[HSE06 hybrid DFT] cubic In2O3, complex of an In vacancy and F on the O site, charge -1, spin 1/2, on the In site with 6 O at a mean 2.19 Å, about C1 symmetry, nucleus: F with 3 In at 2.21 to 2.31 Å, part of the defect, 4.61 Å from the atom with the most spin (remark: this charge is never the stable one; in a test radical the isotropic part was over 25% off the all-electron value): smallest-magnitude principal value of the ¹⁹F hyperfine tensor = -1.06 MHz, ¹⁹F hyperfine A-tensor eigenvalue with the second-largest absolute value = -1.08 MHz, principal value of A(¹⁹F) with the largest magnitude = 1.08 MHz, core spin-polarization component of the ¹⁹F isotropic HFCC = 0.06 MHz
[HSE06 hybrid DFT] alpha-quartz SiO2 (P3221), B on Si's site next to interstitial F, charge -1, spin 1/2, about C1 symmetry, nucleus: F with 1 Si at 1.64 Å, part of the defect, 2.36 Å from the atom with the most spin (remark: in a test radical the isotropic part was over 25% off the all-electron value): smallest-magnitude principal value of the ¹⁹F hyperfine tensor = -6.49 MHz, ¹⁹F hyperfine A-tensor eigenvalue with the second-largest absolute value = -8.68 MHz, principal value of A(¹⁹F) with the largest magnitude = 19.3 MHz, core spin-polarization component of the ¹⁹F isotropic HFCC = -3.93 MHz
[HSE06 hybrid DFT] 4H-SiC (P63mc, hexagonal), complex of a F interstitial defect and O on the C site, 4H polytype, charge 0, spin 1/2, on the quasi-cubic site of C, about Cs symmetry, nucleus: F with 2 Si at 1.67 to 1.98 Å, part of the defect, 1.98 Å from the atom with the most spin (remark: in a test radical the isotropic part was over 25% off the all-electron value): smallest-magnitude principal value of the ¹⁹F hyperfine tensor = 484 MHz, ¹⁹F hyperfine A-tensor eigenvalue with the second-largest absolute value = 485 MHz, principal value of A(¹⁹F) with the largest magnitude = 510 MHz, core spin-polarization component of the ¹⁹F isotropic HFCC = 5.62 MHz
[HSE06 hybrid DFT] ferroelectric orthorhombic HfO2, F on the O site, charge 0, spin 1/2, on the O site with 3 Hf at a mean 2.10 Å, about C1 symmetry, nucleus: F with 3 Hf at 2.19 to 2.28 Å and 1 O at 2.49 Å, part of the defect, 2.19 Å from the atom with the most spin (remark: this charge is never the stable one; the electron may be partly the host's own; in a test radical the isotropic part was over 25% off the all-electron value): smallest-magnitude principal value of the ¹⁹F hyperfine tensor = 2.28 MHz, ¹⁹F hyperfine A-tensor eigenvalue with the second-largest absolute value = -6.94 MHz, principal value of A(¹⁹F) with the largest magnitude = -8.21 MHz, core spin-polarization component of the ¹⁹F isotropic HFCC = 0.04 MHz
[HSE06 hybrid DFT] wurtzite GaN, F on the N site, charge +1, spin 1/2, about Cs symmetry, nucleus: F with 3 Ga at 2.05 to 2.07 Å, part of the defect, 2.67 Å from the atom with the most spin (remark: this charge is never the stable one; in a test radical the isotropic part was over 25% off the all-electron value): smallest-magnitude principal value of the ¹⁹F hyperfine tensor = 1447 MHz, ¹⁹F hyperfine A-tensor eigenvalue with the second-largest absolute value = 1449 MHz, principal value of A(¹⁹F) with the largest magnitude = 1713 MHz, core spin-polarization component of the ¹⁹F isotropic HFCC = -23.7 MHz